At the r²SCAN+rVV10 level, BiGaMgTe in Pmm2 shows a mass that the first step gives off as Te of 29.6 %.
According to r²SCAN+rVV10, ZnGaSbTe in P3m1 has a mass that the first step gives off as Te of 33.2 %.
According to r²SCAN+rVV10, GaMgSbTe in Pmm2 has a mass that the first step gives off as Te of 37.2 %.